DFT results

Within HSE06 hybrid DFT, a (112̄0)-oriented surface of NbPtCu [P6̄m2] (film thickness 10.8 Å) is found to have a work function of 4.59 eV.
Within DFT (PBEsol), a (110)-oriented surface of CoCu₃Al₄ [P4/mmm] (film thickness 10.3 Å) is found to have a work function of 4.68 eV.